According to PBEsol, germanium-site arsenic (site 1 of 3) in La₂Pt₃HfGe₄ in C222, #21 (1 in 12) has a density of states within about 0.4 eV of the Fermi level of 0.380 states/eV per atom.
According to BEEF-vdW, a neutral Co vacancy in CoFe in P-6m2 (36-atom cell) has a density of states within about 0.4 eV of the Fermi level of 1.284 states/eV per atom, a spin polarisation near the Fermi level of -62.65 %, a net spin moment of the cell of 74.8 μB and a largest spin moment on one atom of 2.558 μB.
At the HSE03 level, a neutral niobium-on-iridium antisite in NbIrNi₄ in F4̄3m, #216 (24-atom cell) shows a density of states within about 0.4 eV of the Fermi level of 0.753 states/eV per atom.
At the WC level, a neutral Zr-on-Cu antisite in Zr3CuAl3Si2 in P31m (54-atom cell) shows a density of states within about 0.4 eV of the Fermi level of 0.510 states/eV per atom.